Simulation summary

When a Ga atom (bonded to 5 O at 1.86 to 1.98 Å) (the higher in coupling of 2 such) in amorphous ternary oxide containing indium and gallium in a mole ratio of 1 to 5 (pristine structure from quench run 7) is calculated with r2SCAN with semicore states (remark: such values missed their lab check; a learned potential made the glass), the ⁷¹Ga QCC (C_Q) is -14.3 MHz.
We ran LAK on r2SCAN geometries on a Ga atom (bonded to 4 O; 2.82 Å from the defect) at an O vacancy (charge 0; the missing O was bonded to 3 Ga and 1 Zn; nearest metals Ga at 1.4 Å, Ga at 1.8 Å, Zn at 2.6 Å, Ga at 2.8 Å and Ga at 3.5 Å) in amorphous ternary oxide containing gallium and zinc in a mole ratio of 5 to 1 (remark: such values missed their lab check; a learned potential made the glass; includes a lasting rearrangement of the glass) and found that its ⁷¹Ga QCC (C_Q) is 23.7 MHz.
When a Ga atom (bonded to 4 O; 3.97 Å from the defect) at an O vacancy holding one H (charge +1; as H on metal; the missing O was bonded to 1 In and 2 Ga; nearest metals Ga at 1.9 Å, In at 2.2 Å, Ga at 2.3 Å, Ga at 3.1 Å and Ga at 3.7 Å) in amorphous ternary oxide containing indium and gallium in a mole ratio of 1 to 2 is calculated with HSE06 on r2SCAN geometries (remark: such values missed their lab check; a learned potential made the glass), the ⁷¹Ga QCC (C_Q) is 6.7 MHz.
We ran HSE06 on r2SCAN geometries on a Ga atom (bonded to 5 O; 2.38 Å from the defect) at interstitial H (charge +1; as a hydroxyl; nearest metals Ga at 2.4 Å, Ga at 2.5 Å, Zn at 2.5 Å, Ga at 2.6 Å and Ga at 3.4 Å) in amorphous ternary oxide containing gallium and zinc in a mole ratio of 2 to 1 (remark: such values missed their lab check; a learned potential made the glass; includes a lasting rearrangement of the glass) and found that its ⁷¹Ga QCC (C_Q) is 11.9 MHz.